Task: estimate the DFT-LDA result for the (110) surface of PtAl (P4/mmm) (13.7 Å film).
Answer: density of states N(E) averaged over approximately E$_F$ ± 0.2 eV 0.337 states/eV per atom

Task: estimate the GGA-PBE result for Ge$_3$Pd$_3$PtSi (Pm, monoclinic).
Answer: density of states N(E) averaged over approximately E$_F$ ± 0.4 eV 0.290 states/eV per atom

Q: What does HSE give for the (11-20) surface of AuCu3OS (R3m) (6.6 Å film)?
A: The calculated band-gap energy is 2.19 eV.

Q: What does GGA-PBEsol give for Ir2PdNiSiGe3 (Pm)?
A: The mean nearest-neighbour (NN) distance of silicon for a coordination number of 8 is 2.567 Å and the mean nearest-neighbour (NN) distance of germanium for a coordination number of 8 is 2.604 Å.

Q: What does GGA-PBE give for a $\mathrm{H_{O}}$ center (next to 1 Mo) in MoO$_6$W (P4/n, tetragonal) (1 in 24) (remark: doubtful: the cells may differ in a second way, such as a distortion that only some of them made, so their differences needn't come from the stated change)?
A: The unit-cell parameter a is 5.342 Å, the c-axis lattice parameter is 8.019 Å and the relative change in mean atomic volume is 0.721 %.

Q: What does GGA-PBEsol give for HfN$_3$NbZr(010) surface (Imm2, orthorhombic) (9.0 Å film) (remark: doubtful)?
A: The density of states N(E) averaged over approximately E$_F$ ± 0.2 eV is 0.392 states/eV per atom.

Q: What does HSEsol give for marcasite-type FeSe$_2$(010) surface (11.6 Å film) (remark: doubtful)?
A: The electron affinity is 4.69 eV.

Q: What does GGA-PBEsol give for a $\mathrm{V_{N}}$[0] center (site 2 of 12) in Al$_6$GaIn$_4$N$_{12}$Y (P1, triclinic) (24-atom cell, from the pure elements)?
A: The energy of formation is 3.71 eV.

Q: What does GGA-PBEsol give for MgZn (P6$_3$/mmc, hexagonal)?
A: The unit-cell parameter a is 5.224 Å and the c-axis lattice parameter is 8.864 Å.

Task: estimate the GGA-PBE result for Cu substituting for Ni in Hf2PtNiGe2 (P-4m2) (1 in 4).
Answer: substitutional energy 1.42 eV

Task: estimate the GGA-PBEsol result for the (010) surface of Cd2SnO4 (Pbam) (5.0 Å film).
Answer: electron affinity 4.79 eV

Task: estimate the HSE06@PBE result for LaLuO$_3$ (P2$_1$/m, monoclinic).
Answer: calculated lowest direct bandgap 6.022 eV
Measurements on LaLuO3 (perovskite, Pnma) find an optical gap of 5.6 eV.

Task: estimate the r2SCAN+D3(BJ) result for a $\mathrm{V_{W}}$[0] center in MoS$_4$W (P$\bar{6}$m2, hexagonal) (24-atom cell, from the pure elements).
Answer: energy of formation 6.60 eV

Q: What does r²SCAN give for AlCSiTa (R3m, rhombohedral)?
A: The unit-cell parameter a is 3.038 Å, the c-axis lattice parameter is 19.73 Å, the density is 7.833 g/cm3, the mean nearest-neighbour distance is 2.244 Å and the shortest interatomic distance d$_{min}$ is 2.027 Å.

Q: What does GGA-PBE give for Sn$_2$W (P6$_2$22, hexagonal)?
A: The volume is 20.0 A^3/atom.

Q: What does GGA-PBEsol give for a $\mathrm{Sr_{Ca}}$[0] center in CaO$_6$SrTi$_2$ (I$\bar{4}$2m, tetragonal) (40-atom cell, from the pure elements)?
A: The energy of formation is -0.09 eV.